ordered Si0.5Ge0.5 (space group P3m1, no. 156), neutral Si_Ge (next to 3 Ge and 1 Si), Ge-rich environment, 32 atoms per supercell; PBEsol; formation energy E_f: -0.1 eV
TaPb2ScO6 (space group Amm2, no. 38), neutral O_i, 30-atom supercell, referenced to the pure elements; PW91 (remark: doubtful: it includes the strain energy of another functional's geometry); formation energy E_f: 0.9 eV
Ti2W3CN4 (space group P3m1), neutral Ti vacancy (site 1 of 2), 40-atom cell, from the pure elements; optB88-vdW (remark: doubtful: it includes the strain energy of another functional's geometry); formation energy E_f: 2.8 eV
ordered NbWS1.5Se2.5 (space group P3m1, no. 156), neutral Se_S (site 3 of 3), 36-atom supercell, referenced to the pure elements; rev-vdW-DF2 (remark: doubtful: it includes the strain energy of another functional's geometry); formation energy E_f: 0.7 eV
rock-salt SrO (space group Fm-3m), neutral Sr interstitial, 32-atom cell, Sr-rich; PBE (remark: doubtful: it includes the strain energy of another functional's geometry); formation energy E_f: 7.4 eV
GaSb-I, neutral Li_i, Sb-rich environment, 32 atoms per supercell; PET-OMat-S (machine-learned potential); formation energy E_f: -0.4 eV
Al3PAs2 (space group P3m1, no. 156), neutral V_As (site 2 of 2), 54-atom supercell, referenced to the pure elements; revPBE+D3 (remark: doubtful: it includes the strain energy of another functional's geometry); formation energy E_f: 4.1 eV
Ni2ZnGe (space group Fm-3m), neutral Zn vacancy, 32-atom cell, from the pure elements; LDA (remark: doubtful: it includes the strain energy of another functional's geometry); formation energy E_f: 1.3 eV